Simulation summary

Task: estimate the r2SCAN+rVV10 result for the Sc2Ag2SnS6(010) surface in No. 12 (film thickness 11.2 Å).
Answer: surface energy γ 1.0 J m-2